DFT results

Task: estimate the r²SCAN result for an extra Ir atom in amorphous SiOₓ with x = 1.75 (charge 0, mean over cells' lowest sites) (remark: not checked against measurements; the glass is a bond-switching model).
Answer: solution energy referenced to bulk Ir 2.87 eV and E_sol (ref. free Ir atom) -4.23 eV

Task: estimate the PBEsol on r2SCAN geometries result for a Ru-for-Al substitution (Ru_Al) in Al1 Os1 [Pm-3m, cubic] (element-rich limits at μi = μi(pure element) or where a vacancy formation energy reaches zero, other compounds neglected) (remark: not checked against measurements).
Answer: solution energy of Ru under Os-rich conditions, relative to bulk Ru 1.31 eV and solution energy of Ru under Al-rich conditions, relative to bulk Ru 2.02 eV